Computed values

Crystal & Space group & Case & Functional & Remark & Result \\
\hline
FePtNi6 & P4/mmm & - & PBE & - & electronic density of states near the Fermi level (within about 0.2 eV) 1.192 states/eV per atom; spin polarization near the Fermi level -65.04 %; largest atomic spin magnetic moment 2.840 μB \\
C15 MgZn2 & Fd-3m & -2% (001) biaxial strain & revPBE & - & electronic density of states near the Fermi level (within about 0.2 eV) 0.233 states/eV per atom \\
ordered In0.25Ga0.75Te & P3m1 & - & PBE+D3(BJ) & doubtful & electronic density of states near the Fermi level (within about 0.2 eV) 0.021 states/eV per atom \\
Hf3V2 & P3m1 & - & PBEsol & doubtful & electronic density of states near the Fermi level (within about 0.2 eV) 1.112 states/eV per atom; largest atomic spin magnetic moment 1.095 μB \\